r2SCAN+rVV10 run on Mg₃NiO₄ in Pm3̄m finished: density = 4.45 g/cm³, energy above competing phases = -5 meV/atom, cohesive energy = 5.31 eV/atom